formula	case	method	remark	result
wurtzite GaN with Sc on 16.7% of the cation sites	(0001) film at -1% biaxial strain, one quasi-random Ga40Sc8N48 cell, uniform polarization reversal through the layered hexagonal structure	r2SCAN+rVV10	this method missed its lab check; real films switch at far lower fields	forward-switching intrinsic E$_c$, from the steepest gradient of the energy–polarization path 39.8 MV/cm; ideal coercive field from the steepest point of the switching energy profile, backward 40.2 MV/cm
a shorted capacitor of wurtzite Al0.67Sc0.33N (0001) between Al(111) electrodes	8 cation planes thick, ordered alloy with zigzag chains of the rarer cation, fcc Al strained to fit the film, abrupt single-domain model, with 1/3 F added for each outermost cation at its top interface, polarized away from the top interface	r2SCAN+rVV10	not checked against measurements; an electrode reconstructed; an electrode reconstructed in the reference capacitor	electron barrier shift ΔΦ$_e$ at the upper interface (nonstoichiometric minus stoichiometric) 0.73 eV